BaRhIrSn₂ in P4/nmm, tetragonal, neutral iridium-on-rhodium antisite defect, vs. pure elements, 30 atoms/cell / r2SCAN meta-GGA / ΔEf: 0.4 eV
TaSi₂ in P3₁12, trigonal, silicon-site titanium, 1/18 substitution / DFT (PBEsol) / substitution energy: 1.1 eV
Ir3Zn7 in C2/m, (100) surface, 6.7 Å film / DFT (PBEsol) / electron work function: 4.9 eV
ZrCu₂Sn in P6₃/mmc, hexagonal, zirconium-site hafnium, 1/8 substitution / DFT (PBEsol) / mean density of states in a window of roughly ±0.4 eV centred on EF: 0.301 states/eV per atom
Mg2CdSn3O6 in Cm / r²SCAN+D3(BJ) / lattice parameter along the a axis: 14.32 Å / cell parameter along the b axis: 5.403 Å / c: 5.427 Å
WSiC₂ in R3m, rhombohedral, neutral tungsten monovacancy, 28 atoms per supercell / DFT-LDA / mean density of states in a window of roughly ±0.4 eV centred on EF: 0.378 states/eV per atom
Nb₂CuC MAX phase, neutral carbon monovacancy, vs. pure elements, 32 atoms/cell / r²SCAN+D3(BJ)-ATM / ΔEf: 2.5 eV
Ir₃Zn in I4/mmm, tetragonal, (100) slab, 5.7 Å thick layer / r2SCAN meta-GGA / calculated energy band gap: 0.0 eV